compound; method; calculated density [g cm⁻³]; energy above the convex hull of competing phases [meV/atom]; electronic DOS g(EF) [per eV per atom]
Heusler Ni2HfAl; LDA; 10.12; 19; 0.69